{"compound": "MnCl2(10-14)", "system": "reaction Mn(THF)* + 2 Cl* → Mn vacancy + MnCl2(THF)(g) at a top Mn atom (originally bonded to 5 Cl), 1.58 nm² cell", "method": "RPBE//r2SCAN+rVV10", "remark": "not checked against measurements", "E_des of the etch product [eV]": 0.80}
{"compound": "(10-14) CoCl₂ with one additional CoCl₂ unit", "system": "reaction Co(NMe2)2* → Co(NMe2)2(g) at the added Co atom (originally bonded to 4 Cl), surface unit cell of 1.49 nm²", "method": "RPBE//r2SCAN+rVV10", "remark": "not checked against measurements; its electronic state is in doubt", "E_des of the etch product [eV]": 0.96}
{"compound": "ZnF2(101)", "system": "reaction Zn(CH3)2* → Zn vacancy + Zn(CH3)2(g) at a top Zn atom (originally bonded to 5 F), 1.32 nm² cell", "method": "ωB97M-V//r2SCAN+rVV10", "remark": "not checked against measurements; a state may be metastable", "E_des of the etch product [eV]": 1.07}
{"compound": "ScF₃(100) surface at a six-coordinate site", "system": "reaction Sc(Me2amd)* + 2 F* → Sc vacancy + ScF2(Me2amd)(g) (Me2amd = N,N'-dimethylacetamidinate) at a top Sc atom (originally bonded to 6 F), surface unit cell of 1.62 nm²", "method": "RPBE//r2SCAN+rVV10", "remark": "not checked against measurements; includes a rearrangement of the surface; the vacancy's form may be peculiar to r2SCAN+rVV10", "E_des of the etch product [eV]": 3.61}
{"compound": "fluorinated rutile SnO2(110), with 9.3 F per nm²", "system": "reaction Sn(C2H5)3* + F* → Sn vacancy + SnF(C2H5)3(g) at a top Sn atom (originally bonded to 5 O and 1 F), 1.29 nm² cell", "method": "rev-vdW-DF2//r2SCAN+rVV10", "remark": "not checked against measurements; a state may be metastable; sensitive to the slab's thickness", "E_des of the etch product [eV]": 2.05}
{"compound": "(10-10)-oriented LaCl₃ surface", "system": "reaction LaBr* + 2 Cl* → La vacancy + LaCl2Br(g) at a top La atom (originally bonded to 8 Cl), surface unit cell of 1.96 nm²", "method": "rev-vdW-DF2//r2SCAN+rVV10", "remark": "not checked against measurements", "E_des of the etch product [eV]": 4.54}
{"compound": "Ni(111) with an adatom", "system": "reaction NiCl2(N2H4)* → NiCl2(N2H4)(g) at the added Ni atom (originally bonded to 3 Ni), 1.30 nm² cell", "method": "rev-vdW-DF2//r2SCAN+rVV10", "remark": "not checked against measurements; a state may be metastable", "E_des of the etch product [eV]": 3.12}
{"compound": "clean (111) surface of bixbyite Y₂O₃", "system": "reaction YCl3(DME)* + 3 H* (on O) → Y vacancy holding 3 H + YCl3(DME)(g) (DME = 1,2-dimethoxyethane) at a top Y atom (originally bonded to 5 O), surface unit cell of 1.94 nm²", "method": "ωB97M-V//r2SCAN+rVV10", "remark": "not checked against measurements; a state may be metastable", "E_des of the etch product [eV]": 6.88}